Q: What does PBEsol+DMFT give for a neutral Fe vacancy (site 1 of 2) in Sr2LaFe3O9 [P-3m1] (45-atom cell)?
A: The largest paramagnetic-state d-shell local moment at long times is 3.852 Bohr magnetons and the largest instantaneous d-electron local moment is 3.997 Bohr magnetons.

Q: What does PBEsol+DMFT give for tetragonal Zr$_2$NbIn [P4/mmm]?
A: The largest paramagnetic-state d-shell local moment at long times is 0.183 Bohr magnetons, the largest instantaneous d-electron local moment is 1.746 Bohr magnetons and the quasiparticle mass enhancement is 1.069.

Q: What does PBEsol+DMFT give for the neutral Cu interstitial in rhombohedral La$_3$MoO$_6$ [R-3] (40-atom host supercell) (remark: not the ground state)?
A: The largest paramagnetic-state d-shell local moment at long times is 2.768 Bohr magnetons and the largest instantaneous d-electron local moment is 2.939 Bohr magnetons.

Q: What does PBEsol+DMFT give for a neutral C vacancy defect in Ti$_2$CF$_2$ MXene (35-atom host supercell)?
A: The largest paramagnetic-state d-shell local moment at long times is 0.266 Bohr magnetons and the largest instantaneous d-electron local moment is 1.522 Bohr magnetons.

Task: estimate the PBEsol+DMFT result for Ir incorporated on the Co sublattice in tetragonal SrCo$_2$PAs [I4mm] (1/10 substitution).
Answer: largest paramagnetic-state d-shell local moment at long times 0.281 Bohr magnetons and largest instantaneous d-electron local moment 1.411 Bohr magnetons

Task: estimate the PBEsol+DMFT result for Ge incorporated on the Ga sublattice (14-fold site) in rhombohedral MnCo$_4$Ga$_3$ [R-3m] (1/12 substitution).
Answer: largest paramagnetic-state d-shell local moment at long times 3.385 Bohr magnetons and largest instantaneous d-electron local moment 3.574 Bohr magnetons

Task: estimate the PBEsol+DMFT result for Ni4AuS8 [F-43m].
Answer: largest paramagnetic-state d-shell local moment at long times 0.117 Bohr magnetons and largest instantaneous d-electron local moment 1.126 Bohr magnetons

Task: estimate the PBEsol+DMFT result for rhombohedral Co$_2$NiAl$_5$ [R-3m].
Answer: largest paramagnetic-state d-shell local moment at long times 0.794 Bohr magnetons and largest instantaneous d-electron local moment 1.574 Bohr magnetons